The (100) facet of Ba₂ZnTeO₆ (Fm3̄m) (outermost layer a half layer of Ba, subsurface O) was studied in r²SCAN, where its shift of the outer Ba atoms toward the vacuum, relative to the slab midplane equals -0.20 angstrom.